Computed values

Formula; Symmetry; System; Theory; Remark; Calculated energy gap [eV]
In1 Mg1 Sb1 Sn1; P4mm, No. 99; -; BLYP; -; 0.00
Mg2Cd5STe6; Cm; +2% uniaxial strain along [010]; HSE; -; 1.81
Cu1 Ir3 La4; Pmm2, No. 25; -; GGA-PBEsol; -; 0.00
Al8 Ta1 Ti3; Cm, No. 8; -; rev-vdW-DF2; -; 0.00
Fe1 Mn1; Cmmm, No. 65; under biaxial strain of +2.4% in the (010) plane, other dimensions fixed; GGA-PBEsol; doubtful; 0.00
Ag3CuSe2; R32; -1% biaxial strain in the (11-20) plane; GGA-PBEsol; -; 0.00
Al2 Ir2 Mg1; Pmmn, No. 59; -; MS1; -; 0.00
CoInRu4; Pm; -; PBEsol+DMFT; -; 0.00
Cr1 Ir2 Mn1; P2/m, No. 10; -; r²SCAN; -; 0.00
Al1 Cu1 S1 Se1; I2_12_12_1, No. 24; (010) biaxial strain, ε = +3%; HSEsol; -; 2.44
Ca3 La1 N1 P2; Immm, No. 71; -; r²SCAN; -; 0.90
Pt1 S2 Se2 Sn1; Pm, No. 6; using the TiPtS2Se2 cell parameters; HSE12s; -; 1.07
Cr1 La1 Ru1 Si2; I-4m2, No. 119; -; HSE; -; 0.00
S2 Se6 Sn3 Ta1; P3m1, No. 156; pressure: 1.5 GPa; HSE06+D3(BJ); -; 0.00
Ag1 Ni3 Sb1 Sn2; Cm, No. 8; (100) biaxial strain, ε = +1.5%; HISS; -; 0.00
As1 Ga2 In5 Sb6; R3m, No. 160; -; revPBE0; -; 0.56